{"formula": "MgHg2Zn3O6", "sg": "C2", "case": "(100) surface, 10.1 Å film", "xc": "DFT-PBEsol", "electron affinity [eV]": 5.14}
{"formula": "HfSSe", "sg": "C2/m, monoclinic", "case": "2D sheet, layer count 2", "xc": "HSE06@PBE", "electron affinity [eV]": 4.84}
{"formula": "TiSnSe₄", "sg": "P2₁/m, monoclinic", "case": "2D sheet, layer count 2", "xc": "r2SCAN+rVV10", "electron affinity [eV]": 5.48}
{"formula": "MoSeTe", "sg": "P3m1, trigonal", "case": "2D sheet, layer count 3", "xc": "rev-vdW-DF2", "remark": "doubtful", "electron affinity [eV]": 4.62}
{"formula": "Al₂PAs", "sg": "R3m, rhombohedral", "case": "(112̄0) surface, slab thickness = 3.9 Å", "xc": "DFT-r2SCAN", "electron affinity [eV]": 3.69}
{"formula": "W₂S₃Se", "sg": "Pmn2₁, orthorhombic", "case": "2D sheet, layer count 2", "xc": "DFT-HSE06", "remark": "doubtful", "electron affinity [eV]": 4.16}
{"formula": "Rb2S", "case": "(111) film, about 9 Å thick, with Na for the outermost Rb", "xc": "WC", "electron affinity [eV]": 2.05}
{"formula": "h-MgO", "sg": "P6₃/mmc, hexagonal", "case": "(112̄0) surface, slab thickness = 10.5 Å", "xc": "LAK", "electron affinity [eV]": 2.03, "measured": "MgO (Fm-3m): electron affinity = 1 eV"}
{"formula": "InS", "case": "sheet", "xc": "HSE06+D3(BJ)", "electron affinity [eV]": 3.98}
{"formula": "thortveitite (Sc₂Si₂O₇)", "sg": "C2/m, monoclinic", "case": "(110) surface, slab thickness = 15.2 Å", "xc": "DFT-PBEsol", "electron affinity [eV]": 3.14}
{"formula": "Ca₂SeTe", "sg": "R3m, rhombohedral", "case": "(112̄0) surface, slab thickness = 7.1 Å", "xc": "DFT-r2SCAN", "electron affinity [eV]": 2.39}
{"formula": "Bi2Te2Se", "sg": "R-3m", "case": "sheet, 3 layers", "xc": "rev-vdW-DF2", "electron affinity [eV]": 4.85}
{"formula": "B₃AlP₂As₂", "sg": "Cm, monoclinic", "case": "(010) surface, slab thickness = 8.5 Å", "xc": "HSE06+D3(BJ)", "electron affinity [eV]": 4.49}
{"formula": "lonsdaleite-type Sn", "case": "(101̄0) surface, H-terminated 12.0 Å slab", "xc": "DFT-PBEsol", "electron affinity [eV]": 4.21}
{"formula": "Co₂SbAsSe₂", "sg": "P2₁, monoclinic", "case": "(001) surface, slab thickness = 11.6 Å", "xc": "DFT-PBEsol", "electron affinity [eV]": 4.63}
{"formula": "Ge2SSe", "case": "sheet", "xc": "HSE06@PBE", "electron affinity [eV]": 2.99}